## SrAl2S4 (Cccm)
DFT-r2SCAN results
m_e*: 0.70 mₑ